Simulation summary

Formula & Space group & Case & Method & Remark & γ_surf [J m-2] & experiment \\
\hline
Al2AsBi & R3m & (11-20) surface, 6.4 Å film & r2SCAN & doubtful: it includes the strain energy of another functional's geometry & 0.6 & - \\
D023 ZrAl3 & I4/mmm & (100) surface, 8.0 Å film & PBEsol & - & 1.9 & - \\
trigonal Cd3MgZn2O6(10-10) surface & P31m & 10.1 Å film & PBEsol & - & 0.7 & - \\
NiAs-type CrSb(10-10) surface & - & 6.8 Å film & PBEsol & - & 1.2 & - \\
orthorhombic TiMo(010) surface & Cmmm & 11.7 Å film & PET-MAD-S 1.6 (machine-learned potential) & - & 2.4 & - \\
wurtzite AlN & P63mc & (10-10) surface, 8.1 Å film & RPBE & doubtful: it includes the strain energy of another functional's geometry & 2.0 & - \\
Pt2Mo-type VNi2 & Immm & (001) surface, 7.5 Å film & r2SCAN & doubtful: it includes the strain energy of another functional's geometry & 3.0 & - \\
perovskite YTiO3(001) surface & - & 7.8 Å film & PBEsol & doubtful: it includes the strain energy of another functional's geometry & 1.4 & - \\
orthorhombic TiGeSi(110) surface & F222 & 4.3 Å film & RPBE & doubtful: it includes the strain energy of another functional's geometry & 1.5 & - \\
rhombohedral In2Ga2AlP5(11-20) surface & R3m & 7.9 Å film & r2SCAN & - & 0.8 & - \\
Hf2Ta3C5 & Immm & (010) surface, 4.5 Å film & PBE & doubtful: it includes the strain energy of another functional's geometry & 1.9 & - \\
rhombohedral ScVC2(11-20) surface & R-3m & 7.7 Å film & WC & doubtful: it includes the strain energy of another functional's geometry & 2.9 & - \\
Ta & Im-3m & (110) surface, 16.4 Å film & PW91 & doubtful: it includes the strain energy of another functional's geometry & 2.3 & Ta (Im-3m): mean surface energy 2.5 J/m² (solid at melting point) \\
orthorhombic In2BrI(010) surface & Amm2 & 7.0 Å film & LDA & - & 0.3 & - \\
B1 LuS(110) surface & - & 5.6 Å film & PET-OMAD-S (machine-learned potential) & - & 0.8 & - \\
Cu2NCl & C2 & (100) surface, 4.7 Å film & revPBE & doubtful: it includes the strain energy of another functional's geometry & 0.2 & - \\
TiMoSi4 & F222 & (110) surface, 6.0 Å film & LDA & - & 2.7 & - \\
trigonal TiMoN2(10-10) surface & P-3m1 & 9.8 Å film & PBEsol & - & 2.2 & - \\
orthorhombic CoNiGe2(010) surface & Pmc2_1 & 11.9 Å film & PBE & - & 1.8 & - \\
orthorhombic Cd5S4Se(100) surface & Imm2 & 8.3 Å film & PBEsol & - & 0.4 & - \\
tetragonal IrRhAl2(110) surface & P4/mmm & 10.5 Å film & PET-OMat-S (machine-learned potential) & - & 1.8 & - \\
monoclinic InGaO3(100) surface & - & 19.1 Å film & PBE & doubtful: it includes the strain energy of another functional's geometry & 0.4 & - \\
trigonal MgGeN2(11-20) surface & P3m1 & 6.4 Å film & PET-MAD-S 1.6 (machine-learned potential) & - & 1.3 & - \\
monoclinic ZnSnO3(100) surface & C2/m & 12.6 Å film & rigid-ion Morse (force field) & - & 1.0 & - \\